[LDA] rutile TiO2, (101) film at -3% biaxial strain, space group P21/c, the ideal rutile cell's axes (remark: not checked against measurements): a-axis lattice constant = 4.496 Å, cell parameter along the b axis = 4.415 Å, cell length c = 2.939 Å, formula unit volume Vfu = 29.14 Å3, maximum deviation from 90° of the angles between lattice vectors = 2.9 degrees
[PBEsol] Be-doped wurtzite ZnO with Be on 8.33% of cation sites, (0001)-oriented film at +2% biaxial strain, single Zn44Be4O48 special quasirandom structure (remark: not checked against measurements): a-axis lattice constant = 3.245 Å, c-axis length = 5.038 Å
[r2SCAN+rVV10] polar Pca2₁ phase of ZrO2 with 6.25 cat.% Y and compensating vacancies on 1.56% of O sites, fully relaxed Zr30Y2O63 supercell, one special quasi-random structure: a-axis lattice constant = 5.281 Å, unit-cell edge b = 5.076 Å, c-axis length = 5.111 Å
[r²SCAN] GaNTi2 in #194: cell parameter a = 2.997 Å, unit cell dimension c = 13.256 Å [lab value: a = 3.003 Å (hexagonal)]
[r2SCAN+rVV10] layered hexagonal Al0.67Sc0.33N, held flat, with Hf substituted on 18.8% of cation sites and 6.25% of cation sites left vacant for charge compensation, fully relaxed Al20Sc16Hf9N48 supercell, one special quasi-random structure (remark: not checked against measurements): a-axis lattice constant = 3.528 Å, c-axis length = 4.395 Å
[r2SCAN+rVV10] polar Pca2₁ phase of Hf0.5Zr0.5O2 with 6.25 cat.% Y and compensating vacancies on 1.56% of O sites, (111)-oriented film at +1% biaxial strain, single Hf15Zr15Y2O63 special quasirandom structure (remark: not checked against measurements): a-axis lattice constant = 5.279 Å, unit-cell edge b = 5.077 Å, c-axis length = 5.112 Å
[PBEsol] indium- and gadolinium-codoped wurtzite AlN, with 16.7% and 16.7% of cation sites occupied, respectively, fully relaxed Al32In8Gd8N48 supercell, one special quasi-random structure (remark: not checked against measurements): a-axis lattice constant = 3.298 Å, c-axis length = 5.233 Å
[r²SCAN] wurtzite ZnO with Ca on 33.3% of the cation sites, stress-free, one quasi-random Zn32Ca16O48 cell (remark: not checked against measurements): a-axis lattice constant = 3.432 Å, c-axis length = 5.226 Å
[r2SCAN+rVV10] layered hexagonal (held flat) GaN with Mg on 25% of the cation sites and Zr on 25% of the cation sites, stress-free, one quasi-random Ga24Mg12Zr12N48 cell (remark: not checked against measurements): a-axis lattice constant = 3.504 Å, c-axis length = 4.558 Å
[PBEsol] magnesium- and zirconium-codoped wurtzite AlN, with 16.7% and 16.7% of cation sites occupied, respectively, (0001)-oriented film at 0% biaxial strain, single Al32Mg8Zr8N48 special quasirandom structure (remark: not checked against measurements): a-axis lattice constant = 3.251 Å, c-axis length = 5.034 Å
[r²SCAN] o-Hf0.5Zr0.5O2 (Pca2₁, polar), (011)-oriented film at 0% biaxial strain, single Hf16Zr16O64 special quasirandom structure (remark: not checked against measurements): a-axis lattice constant = 5.267 Å, unit-cell edge b = 5.051 Å, c-axis length = 5.078 Å
[LDA] rutile TiO2, (111) film strained 25% of the way to the lattice of RuO2, space group C2/m, the ideal rutile cell's axes a ≤ b (remark: not checked against measurements): a-axis lattice constant = 4.536 Å, cell parameter along the b axis = 4.536 Å, cell length c = 2.927 Å, formula unit volume Vfu = 30.12 Å3, maximum deviation from 90° of the angles between lattice vectors = 0.4 degrees
[PBEsol] Sn-substituted rutile TiO2 (1 Sn_Ti per 8-f.u. cell), (110) film at +2% biaxial strain, space group Cm, the ideal rutile cell's axes a ≤ b (remark: not checked against measurements): a-axis lattice constant = 4.645 Å, cell parameter along the b axis = 4.645 Å, cell length c = 3.033 Å, formula unit volume Vfu = 32.70 Å3, maximum deviation from 90° of the angles between lattice vectors = 2.0 degrees
[r2SCAN+rVV10] layered hexagonal (held flat) Al0.83Sc0.17N with In on 4.17% of the cation sites, stress-free, one quasi-random Al38Sc8In2N48 cell (remark: not checked against measurements): a-axis lattice constant = 3.376 Å, c-axis length = 4.259 Å
[LDA] rock-salt MgO supercell with 3 of its 16 Mg atoms replaced by Be, stress-free P1 structure, one SQS configuration, axes of the pseudocubic cell with a ≤ b ≤ c (remark: not checked against measurements): a-axis lattice constant = 4.114 Å, cell parameter along the b axis = 4.123 Å, cell length c = 4.145 Å, formula unit volume Vfu = 17.58 Å3, maximum deviation from 90° of the angles between lattice vectors = 0.4 degrees
[LDA] wurtzite GaN with Mg on 16.7% of the cation sites and Hf on 16.7% of the cation sites, (0001) film at -2% biaxial strain, one quasi-random Ga32Mg8Hf8N48 cell (remark: not checked against measurements): a-axis lattice constant = 3.187 Å, c-axis length = 5.261 Å